Crystal; System; Functional; Remark; Smallest-magnitude principal value of the ⁹¹Zr hyperfine tensor [MHz]; Zirconium-91 principal hyperfine coupling (intermediate in magnitude) [MHz]; Zirconium-91 principal hyperfine coupling (largest in magnitude) [MHz]
monoclinic O2Zr; pair made of a F-for-O substitution and the F interstitial, charge +1, spin 1/2, on the O site with 3 Zr at a mean 2.09 Å, about C1 symmetry, nucleus: Zr with 7 O at 2.05 to 2.27 Å, 3.53 Å from the atom with the most spin; HSE06 hybrid DFT; "the isotropic part is numerically unsure by about 3 MHz; the isotropic part lacks core polarization"; 1.37; 1.68; 1.74